crystal; symmetry; method; remark; result
La12Sn5S28; No. 1; r2SCAN+rVV10; -; volume 24.7 Å³ per atom
Y8MnSc18N27(111) slab; No. 12; r2SCAN; may be polar; surface energy 1.62 J/m²